First-principles data

Q: What does r2SCAN give for wurtzite Zn0.67Mg0.33O with Ga on 12.5% of the cation sites and compensating vacancies on 6.25% of the cation sites (stress-free, one quasi-random Zn23Mg16Ga6O48 cell) (remark: not checked against measurements)?
A: The thickness-extensional coupling factor squared, k_t² is 18.1 %.

Q: What does r2SCAN give for Sc-substituted wurtzite AlN (16.7% cation-site substitution) ((0001) film at +1% biaxial strain, one quasi-random Al40Sc8N48 cell) (remark: the same calculation in r2SCAN+rVV10 missed its lab check)?
A: The thickness-extensional coupling factor squared, k_t² is 15.5 %.

Task: estimate the LDA result for wurtzite Al0.75Sc0.25N with Mg on 2.08% of the cation sites and Zr on 2.08% of the cation sites (stress-free, one quasi-random Al34Sc12ZrMgN48 cell) (remark: the same calculation in r2SCAN+rVV10 missed its lab check).
Answer: thickness-extensional coupling factor squared, k_t² 20.0 %

Q: What does r2SCAN give for Hf-substituted wurtzite AlN (cation-site fraction 6.25%) with compensating cation vacancies (cation-site fraction 2.08%) ((0001) film at +3% biaxial strain, one quasi-random Al44Hf3N48 cell) (remark: the same calculation in r2SCAN+rVV10 missed its lab check)?
A: The thickness-extensional coupling factor squared, k_t² is 20.7 %.